r2SCAN predicts that MoWGdB6 (Pmma) has an E_f of -0.5 eV atom⁻¹.
r2SCAN+D4 predicts that NbSeBr3 (P2/c) has an E_f of -1.0 eV atom⁻¹.
r2SCAN gives RbSbB2O6 (Pmn21) an E_f of -2.2 eV atom⁻¹.
r2SCAN gives Y2Co3Si5 (C2/c) an E_f of -0.7 eV atom⁻¹.
r2SCAN gives Fe3CoO6 (R32) an E_f of -1.6 eV atom⁻¹.
r2SCAN predicts that Tl4RbF5 (I4/m) has an E_f of -2.0 eV atom⁻¹.
PBE gives CdAgZr2 (Fm-3m) an E_f of 0.0 eV atom⁻¹.
r2SCAN+rVV10 gives Au3BiI6 (R3) an E_f of -0.2 eV atom⁻¹.
PBE predicts that AgInS2 (silver indium disulfide) (I-4m2) has an E_f of -0.3 eV atom⁻¹.
r2SCAN+U predicts that V4Mn3GdO12 (Im-3) has an E_f of -2.5 eV atom⁻¹.
r2SCAN predicts that GaHg2CuTe4 (I-42m) has an E_f of -0.3 eV atom⁻¹.
PBE predicts that TaIrGe (Pnma) has an E_f of -0.4 eV atom⁻¹.